First-principles data

crystal; space group; functional; result; experiment
Cu13O7; C2/m; r2SCAN+U+rVV10; "density 6.21 g/cc; energy relative to competing phases 35 meV/atom"; -
orthorhombic ZnOsO4; Cmmm, #65; DFT-r2SCAN; "density 8.22 g/cc; energy relative to competing phases 14 meV/atom; atomisation energy per atom 4.74 eV atom⁻¹"; -
hexagonal AlP (aluminum phosphide); P6_3mc, #186; r2SCAN+rVV10; "density 2.35 g/cc; energy relative to competing phases -559 meV/atom; atomisation energy per atom 4.37 eV atom⁻¹"; AlP (zincblende, F-43m): density 2.424 g/cm³ (calculated from unit cell), cohesive energy 198 kcal/mol
cubic Th2Pd6B; Fm-3m, #225; DFT-r2SCAN; "density 11.73 g/cc; energy relative to competing phases 155 meV/atom; atomisation energy per atom 5.45 eV atom⁻¹; density of states at the Fermi level 0.37 per eV per atom"; -
trigonal CuW2N3; P-3m1, #164; DFT-r2SCAN; "density 12.22 g/cc; atomisation energy per atom 6.04 eV atom⁻¹; density of states at the Fermi level 0.258 per eV per atom"; -
monoclinic Mg3Be8Al6Ge2N16; C2/m, #12; DFT-r2SCAN; "density 3.52 g/cc; energy relative to competing phases 113 meV/atom; atomisation energy per atom 5.18 eV atom⁻¹"; -
trigonal Hf5Hg3N3; P3m1, #156; DFT-r2SCAN; "density 14.37 g/cc; energy relative to competing phases 66 meV/atom; atomisation energy per atom 5.39 eV atom⁻¹; density of states at the Fermi level 0.35 per eV per atom"; -
rhombohedral CsBa7Ir12O38; R3, #146; DFT-r2SCAN; "density 7.87 g/cc; energy relative to competing phases 13 meV/atom; atomisation energy per atom 5.09 eV atom⁻¹; density of states at the Fermi level 0.21 per eV per atom"; -